| compound | case | method | remark | result |
|---|---|---|---|---|
| CH3OH* dissociation to CH3O* and H* on the Rh(111) surface with 1.9 preadsorbed EtCp ligands per nm² | in-plane cell area 1.57 nm² | r²SCAN+rVV10//rev-vdW-DF2 | the same calculation in rev-vdW-DF2 missed its lab check on clean surfaces' barriers; the slab's lower magnetic state isn't used; it binds differently on the clean surface; the clean surface's cell may differ in width | TS energy shift, covered minus clean surface, gas-referenced 0.00 eV |
| *CH3N(C)CH2CHCH2 → *CH3N(C)CH2CCH2 + *H over Ni(111) | - | RPBE//rev-vdW-DF2 | - | activation barrier relative to the adsorbed reactant 0.82 eV |
| CoSi2(111) without adsorbates, its outer trilayer consisting of one Co plane between two Si planes | C atom (in a molecule with no bond to the surface; bonded to 2 H, C and Ga; one of 3 alike) of intact adsorbed GaEt3, adsorbate coverage of 0.91 per nm² | PBEsol ΔSCF on r²SCAN+rVV10 geometries | its lab check passed, but had no case like this; at best metastable, as a reacted form is lower; a charge-transfer final state, so the main line may lie higher | C 1s core-level binding energy (CLBE, Fermi-level reference, aligned to one measured peak) 282.45 eV |
| baddeleyite (zirconium dioxide) | Os at the Zr position (Os_Zr), charge +2, spin 1, about C1 symmetry, nucleus: O with 1 Os at 2.09 Å, 3 Zr at 2.23 to 2.34 Å and 2 O at 2.38 to 2.39 Å, 2.09 Å from the atom with the most spin | PBEsol on HSE06 geometries | - | isotropic hyperfine interaction with the oxygen-17 nucleus 0.16 MHz; ¹⁷O dipolar hyperfine coupling T (A∥ = a_iso + 2T) 2.33 MHz; ¹⁷O quadrupolar coupling constant CQ -5.74 MHz; site spin magnetisation (Voronoi-cell integration) 0.020 electrons |